{"compound": "InCeRb2Br6", "space_group": "P21/c, No. 14", "method": "r2SCAN+U", "calculated direct gap E_g^dir [eV]": 2.11}
{"compound": "HfNiCl6", "space_group": "P-31c, No. 163", "method": "HSE06", "calculated direct gap E_g^dir [eV]": 4.56, "calculated SOC-corrected band gap [eV]": 4.55}
{"compound": "SnPaCs2Te4", "space_group": "P2/m, No. 10", "method": "HSE06", "calculated direct gap E_g^dir [eV]": 1.46}
{"compound": "CrIn2NaCl6", "space_group": "P21/c, No. 14", "method": "HSE06", "calculated direct gap E_g^dir [eV]": 2.59}
{"compound": "K3Y2PuSe6", "space_group": "C2/m", "method": "HSE06", "calculated direct gap E_g^dir [eV]": 2.77}
{"compound": "VNaCs2Br6", "space_group": "Fm-3m, No. 225", "method": "HSE06", "calculated direct gap E_g^dir [eV]": 2.66}
{"compound": "C7H4Ag2O6S", "space_group": "C2/c", "method": "r2SCAN+rVV10", "calculated direct gap E_g^dir [eV]": 2.91}
{"compound": "CsBrF2", "space_group": "Pnma, No. 62", "method": "HSE06", "calculated direct gap E_g^dir [eV]": 5.17, "calculated SOC-corrected band gap [eV]": 5.05}
{"compound": "Pr6N3S4Br", "space_group": "Pnma, No. 62", "method": "HSE06", "remark": "4f levels left out", "calculated direct gap E_g^dir [eV]": 2.38}
{"compound": "KPuO4", "space_group": "C2/c", "method": "HSE06", "calculated direct gap E_g^dir [eV]": 3.29}
{"compound": "C14H6Br2O2", "space_group": "P-1, No. 2", "method": "r2SCAN+rVV10", "calculated direct gap E_g^dir [eV]": 1.43}
{"compound": "MnBeKS3", "space_group": "Cmcm, No. 63", "method": "HSE06", "calculated direct gap E_g^dir [eV]": 1.23}
{"compound": "NpBiRb2O6", "space_group": "Fm-3m, No. 225", "method": "HSE06", "calculated direct gap E_g^dir [eV]": 2.27, "calculated SOC-corrected band gap [eV]": 1.74, "calculated direct gap E_g,dir with spin-orbit coupling included [eV]": 2.07}
{"compound": "C28H29NO5", "space_group": "P1, No. 1", "method": "r2SCAN+rVV10", "calculated direct gap E_g^dir [eV]": 3.52}
{"compound": "Be2MgAs2", "space_group": "P-3m1, No. 164", "method": "HSE06", "calculated direct gap E_g^dir [eV]": 3.14, "calculated SOC-corrected band gap [eV]": 0.84, "calculated direct gap E_g,dir with spin-orbit coupling included [eV]": 3.03}
{"compound": "C6H8N2", "space_group": "P21/c", "method": "r2SCAN+rVV10", "calculated direct gap E_g^dir [eV]": 3.21}